a-SiO₂ with a surface fluorine concentration of 4.1 at./nm², etch step (*O)3SiF + CF4(g) → (*O)2SiF2 + *OCF3 (CF4 breaking the Si-O back bond), at the Si that starts bonded to F at 1.56, O at 1.61, O at 1.62 and O at 1.64 Å, whose 1.64 Å bond breaks, 1.45 nm² cell; HSE06-D3(BJ)//r2SCAN+rVV10 with a ωB97M-V cluster correction (remark: r2SCAN+rVV10 missed its lab check on barriers; one patch of a glass that a learned potential made; one site of one small amorphous model; the surface is metastable, as it has a lower form); activation barrier (from the adsorbed state): 3.57 eV; transition-state energy (relative to the separated reactants): 3.32 eV; reverse barrier: 4.63 eV; overall barrier (largest rise from any state to a later one): 3.57 eV